Ca2Pt4Zn3Ga [P-4m2] was studied in r2SCAN+SOC, where its density of states within about 0.4 eV of the Fermi level equals 0.317 states/eV per atom.
Neutral V_C (site 3 of 3) in Sn3Si4C3 [P1, #1] (30-atom simulation cell, with respect to the elemental phases) was studied in DFT (LDA) (remark: doubtful: it includes the strain energy of another functional's geometry), where its formation energy equals -2.25 eV.
Zn_Ni (10-fold site) in VNi5In [P4/mmm, #123] (sublattice concentration 1/20) was studied in OFR2, where its density of states within about 0.4 eV of the Fermi level equals 0.763 states/eV per atom.
Bi_V in body-centered cubic V (sublattice concentration 1/32) was studied in DFT-HSE06, where its density of states within about 0.4 eV of the Fermi level equals 0.983 states/eV per atom.